DFT results

SrZnO2 in Pnma, at 8 GPa
functional: hybrid DFT (HSE06)
remark: without LO-TO splitting
top zone-centre optical mode: 674 cm^-1

Mg₂GaPN₄ in Pmn2₁, +1.6% isotropic strain within the (001) plane
functional: DFT (r2SCAN)
remark: without LO-TO splitting
top zone-centre optical mode: 928 cm^-1

K₃GeSe₃ in C2/m
functional: DFT (r2SCAN)
remark: without LO-TO splitting
top zone-centre optical mode: 296 cm^-1

ZnNbF₆ in P312, +1.6% isotropic strain within the (0001) plane
functional: DFT (PBEsol)
remark: without LO-TO splitting
top zone-centre optical mode: 594 cm^-1